Simulation summary

- anatase TiO2 supercell of 16 formula units with 1 Y and 1 V substituting for Ti, lowest-energy configuration found, zero stress, space group P1: r2SCAN+rVV10 (remark: not checked against measurements) mean titanium–ligand distance 1.942 angstrom, effective CN of Ti atoms 5.8, mean vanadium–ligand distance 1.795 angstrom, effective CN of V atoms 4.5, mean yttrium–ligand distance 2.189 angstrom, effective CN of Y atoms 5.8